Calculated properties

La₄Bi₃As [Cmmm, no. 65] | r²SCAN+rVV10 | Im ε_inter at ħω = 0.5 eV 6.1 | Im ε_inter at ħω = 0.75 eV 12 | Im ε_inter at ħω = 1 eV 12 | Im ε_inter at ħω = 1.25 eV 12 | Im ε_inter at ħω = 1.5 eV 12 | Im ε_inter at ħω = 2 eV 8.2